Task: estimate the PBEsol ΔSCF on r2SCAN+rVV10 geometries result for a surface Hf atom (bonded to 5 O, and to S of the adsorbate; 0.8 Å below the adsorbate-free surface's top heavy atom) beside reacted EtSH (split into C2H5S (on Hf) and H (on O)) on bare (001) surface of monoclinic HfO2 (θ = 0.95 nm⁻²) (remark: its lab check passed, but had no case like this; the surface is metastable, as it has a lower form; other products may be lower; less sure for a transition metal in a compound).
Answer: core-level Hf 4f7/2 binding-energy shift (relative to the substrate's own line) -0.16 eV